DFT results

Calculations on the product complex in the Ta(CH2)(CH3)2Cl2 + NH3 abstraction channel of the gas-phase Ta(CH3)3Cl2 + NH2 reaction (doublet) with PW6B95-D3(BJ)//ωB97X-D3(BJ) (remark: not checked against measurements) yield an enthalpy at 298 K relative to the separated reactants of -81.8 kJ/mol.
Calculations on the product complex of the gas-phase ligand exchange TiHF3 + SiH4 → TiH2F2 + SiH3F (singlet) with PBE0-D3(BJ)//ωB97X-D3(BJ) (remark: not checked against measurements) yield an enthalpy at 298 K relative to the separated reactants of 65.5 kJ/mol.
With ωB97M-V//ωB97X-D3(BJ), we obtain for the prereaction complex for the ligand exchange WCl5(g) + Ga(CH3)3(g) → W(CH3)Cl4(g) + Ga(CH3)2Cl(g) (doublet) (remark: not checked against measurements; strong spin-orbit coupling is left out) an enthalpy at 298 K relative to the separated reactants of -24.7 kJ/mol.
Calculations on the gas-phase adduct of Pt(CH3O)(CH3)(CO)2 with CH3OH preceding protonolysis to Pt(CH3O)2(CO)2 and CH4 (singlet) with r2SCAN-D4//ωB97X-D3(BJ) (remark: not checked against measurements) yield an enthalpy at 298 K relative to the separated reactants of -34.4 kJ/mol.
With ωB97M-V//ωB97X-D3(BJ), we obtain for the post-reaction complex for the gas-phase ligand metathesis MoF5 + BCl3 → MoClF4 + BCl2F (doublet) (remark: not checked against measurements) an enthalpy at 298 K relative to the separated reactants of -70.8 kJ/mol.
Calculations on the reactant complex of the gas-phase abstraction Rh(EtCp)(chd) + Br → Rh(cyclo[CH2CHCHCHCHCH])(EtCp) + HBr (doublet; chd: 1,3-cyclohexadiene) with ωB97M-V//ωB97X-D3(BJ) (remark: not checked against measurements) yield an enthalpy at 298 K relative to the separated reactants of -130.9 kJ/mol.
Calculations on an intermediate of the gas-phase ligand exchange Pt(CH3)2(cod) + GeH4 → PtH(CH3)(cod) + GeH3CH3 (singlet, whose only reacting bonds are the old Pt-C and the new Pt-H; cod: 1,5-cyclooctadiene) with PBE0-D3(BJ)//ωB97X-D3(BJ) (remark: not checked against measurements) yield an enthalpy at 298 K relative to the separated reactants of 13.1 kJ/mol.
With ωB97M-V//ωB97X-D3(BJ), we obtain for an intermediate of the gas-phase ligand exchange Sc(MeCp)3 + Al(CH3)3 → Sc(MeCp)2(CH3) + Al(MeCp)(CH3)2 (singlet, with both the old and the new bonds) (remark: not checked against measurements) an enthalpy at 298 K relative to the separated reactants of -47.0 kJ/mol.
Calculations on an intermediate of the gas-phase reaction RuCp2 + Si(OCH3)(OSiH3)3 → Ru(CH3O)Cp + Si(OSiH3)3(cyclo[CHCHCHCHCH]) (singlet, with both the old and the new bonds; second reactant: a molecular model of a methoxy group; surface modeled: silica) with PBE0-D3(BJ)//ωB97X-D3(BJ) (remark: not checked against measurements) yield an enthalpy at 298 K relative to the separated reactants of 204.5 kJ/mol.
With ωB97M-V//ωB97X-D3(BJ), we obtain for the gas-phase adduct of AlF2I with HI preceding protonolysis to AlFI2 and HF (singlet) (remark: not checked against measurements) an enthalpy at 298 K relative to the separated reactants of -35.0 kJ/mol.
Calculations on an intermediate of the gas-phase protolysis Rh(hfac)(CO)2 + N2H4 → Rh(NH2NH)(CO)2 + Hhfac (singlet, whose only reacting bonds are the old H-N and the new Rh-N; Hhfac: hexafluoroacetylacetone (enol), hfac: hexafluoroacetylacetonate) with PBE0-D3(BJ)//ωB97X-D3(BJ) (remark: not checked against measurements) yield an enthalpy at 298 K relative to the separated reactants of 0.1 kJ/mol.
With PBE0-D3(BJ)//ωB97X-D3(BJ), we obtain for a reaction intermediate of IrCl(CO)3 + SiH2Cl2 → IrH(CO)3 + SiHCl3 (ligand exchange, gas phase) (singlet, whose only reacting bonds are the old Ir-Cl and the new Ir-H) (remark: not checked against measurements) an enthalpy at 298 K relative to the separated reactants of -65.7 kJ/mol.